{"compound": "rutile tin(IV) oxide", "space_group": "P4₂/mnm", "system": "tin vacancy (V_Sn), charge -1, spin 1/2, about C1 symmetry, nucleus: Sn with 6 O at 1.95 to 2.10 Å, 4.43 Å from the atom with the most spin", "method": "DFT-HSE06", "remark": "the state is in doubt; the isotropic part lacks core polarization", "smallest-magnitude principal value of the ¹¹⁹Sn hyperfine tensor [MHz]": 14.2, "principal ¹¹⁹Sn hyperfine coupling constant of intermediate magnitude [MHz]": 14.8, "tin-119 hyperfine tensor eigenvalue with the largest absolute value [MHz]": 15.3}
{"compound": "boron nitride", "space_group": "F-43m", "system": "Sc on B's site at the coherent twin boundary on (111), rotation twin, q = 0", "method": "DFT-r2SCAN", "remark": "not checked against measurements", "ΔE_seg (site adjacent to the fault plane, nearest position, negative = segregation favored) [eV]": -0.124, "ΔE_seg (most favorable site near the fault, negative = segregation favored) [eV]": -0.576, "Δγ per 1% of sites (dilute random solution estimate) [mJ/m²]": -13.3}
{"compound": "Si–O bond cleavage in Si(OH)₃-OSiH₃ (a cluster model of SiO₂) by OH⁻ in aqueous solution", "system": "no further explicit waters, etchant at 1 mol/L, associative path", "method": "ωB97M-V/SMD//B3LYP-D4", "remark": "this method missed its lab check; the change with temperature is unreliable; with so few waters the separated reactants lie too high, so the etchant seems too reactive", "maximum Gibbs energy rise from the reactants or any minimum to a later transition state at 80 °C [kJ mol⁻¹]": 54.0, "log10 of the Eyring rate constant per bond (s⁻¹) at 80 °C and 1 M etchant": 4.9}
{"compound": "low-density non-crystalline InGaZnO₄ (mass density 5.24 g/cm³)", "system": "H atom (neighbours Zn at 1.61 Å (which has 3 O); nearest O at 2.89 and 2.90 Å) at an O vacancy holding two H (charge 0; as two H on metals; the missing O was bonded to 2 Ga and 2 Zn; nearest metals Ga at 1.8 Å, Zn at 2.1 Å, Ga at 2.7 Å, Zn at 2.7 Å and Zn at 3.6 Å)", "method": "HSE06 on r2SCAN geometries", "remark": "such values missed their lab check, which had only other elements; a learned potential made the glass; includes a lasting rearrangement of the glass", "²H QCC (C_Q) [MHz]": 0.062, "EFG asymmetry parameter η": 0.05}
{"compound": "parallel bilayer WS₂ on the sliding pathway with initial state AbA BcB and final state AbA CaC", "system": "compressed along the stacking direction at 1 GPa, stacking written bottom first, anions in caps", "method": "r2SCAN+rVV10", "remark": "not checked against measurements", "cell parameter a (kept at the isolated-layer value) [Å]": 3.173, "shift in the vacuum electrostatic potential step, Δ(V_above − V_below) [mV]": 136.9, "2D switchable OOP polarization (half the absolute change in dipole moment per area) [pC/m]": 0.606, "barrier to relative in-plane translation of the layers [meV per unit cell]": 19.28, "sliding energy barrier per unit area [meV Å⁻²]": 2.211, "peak interlayer shear stress τ_max [MPa]": 607}
{"compound": "In-site-doped In₂O₃ (Ia-3) with [Sn]/([Sn] + [In]) = 1.56% (4.8×10²⁰ cm⁻³)", "system": "periodic neutral impurity centers of point group -3, first coordination shell of 6 O, pristine r2SCAN lattice vectors, non-SOC calculation", "method": "DFT-r2SCAN", "remark": "the same calculation in HSE06 missed its lab check; another form is close in energy, and other methods may prefer it", "theoretical Eg(doped) − Eg(undoped), taken between host-like band edges [eV]": -0.033}
{"compound": "W(110) (clean surface)", "system": "reaction [C4H7O]* + Hf(NEtMe)4 → NEtMe* + [C4H7O]Hf(NEtMe)3* (Hf(NEtMe)4 = tetrakis(ethylmethylamido)hafnium) at a full inhibitor layer of butanal (bound by butanal → C4H7O* + ½ H2; 4.0 per nm²), less one molecule per cell,, A = 1.48 nm² per cell", "method": "rev-vdW-DF2//r2SCAN+rVV10", "remark": "not checked against measurements", "final-state energy with products adsorbed, relative to reactants at infinite separation [eV]": 0.10}
{"compound": "amorphous In-Ga-Zn oxide (In:Ga:Zn = 2:1:1)", "system": "O atom (bonded to 3 In; 3.73 Å from the defect) at interstitial H (charge -1; as a hydroxyl; nearest metals Zn at 2.1 Å, Zn at 2.3 Å, Ga at 2.3 Å, In at 2.7 Å and In at 3.0 Å)", "method": "DFT-r2SCAN", "remark": "not checked against measurements; a learned potential made the glass; it may ionize in a larger cell; metals trap two of the electrons, and in HSE06 such forms are almost never as stable as charge +1; without the cell's charged background, about 0.2 eV higher per unit of positive charge; with the core hole its sign may differ", "O 1s binding energy shift without final-state effects, relative to the O average in the defect-free film [eV]": -0.98, "O 1s binding energy shift in the initial-state approximation, relative to the same atom without the defect [eV]": -0.14}
{"compound": "association complex formed by InCl₃ and Al(CH₃)₃ in the gas phase before they exchange ligands to yield In(CH₃)Cl₂ and Al(CH₃)₂Cl", "system": "singlet state", "method": "ωB97X-D3(BJ)", "molar entropy at 298 K and 1 bar referenced to the isolated reactants [J/(mol K)]": -132.7, "Hirshfeld charge of the first reactant fragment [e]": -0.24}
{"compound": "Cu(111) (clean surface)", "system": "(cyclopentadienyl)tris(dimethylamido)hafnium adsorbed on a full inhibitor layer of methanethiol (bound by MeSH → CH3S* + ½ H2; 6.1 per nm²), less one molecule per cell,, lateral cell area 1.48 nm², under 10 Pa of gas", "method": "transition-state theory on r2SCAN+rVV10", "remark": "not checked against measurements; with estimated vibrations", "common logarithm of the fraction of sites occupied by the intact molecule at equilibrium at 250 °C, disregarding reactions": -7.6}
{"compound": "zirconium boride(0001) surface", "space_group": "P6/mmm", "system": "AlB2-type structure, 17.8 Å slab, relaxed in the 1×1 cell, cut between atomic planes 1.78 Å apart, with Zr outermost on one side and B on the other, on the side cut with B outermost, for the Zr atom 1.64 Å below the outermost atom", "method": "DFT-r2SCAN", "remark": "r2SCAN probably overstates the clean faces' magnetism", "outward displacement from the ideal bulk position [Å]": 0.03, "lateral atomic relaxation from the bulk-truncated position [Å]": 0.00, "q_Bader [e]": 1.68, "nearest Zr–B separation [Å]": 2.46, "on-site magnetic moment m [μ_B]": 0.03}
{"compound": "diamond-cubic germanium", "space_group": "Fd-3m", "system": "complex of a substitutional boron impurity and a hydrogen interstitial (B_Ge–Hᵢ), at the measured lattice, charge 0, C3v symmetry, local vibrational mode: the 3rd highest of 4", "method": "DFT-r2SCAN", "remark": "less sure, as it changed much in a smaller cell", "KE(defect B)/KE(mode)": 0.90, "KE(defect H)/KE(mode)": 0.03, "fractional contribution to the mode kinetic energy from a Ge neighbour 1.74 Å away from the H of the defect": 0.03, "vibration angle of the defect's B atom from a ⟨111⟩ direction [degrees]": 2}